First-principles data

TiMo3S2Se6 in P3m1 was studied in rVV10, where its DOS within ~0.4 eV of E$_{F}$ equals 0.172 states/eV per atom.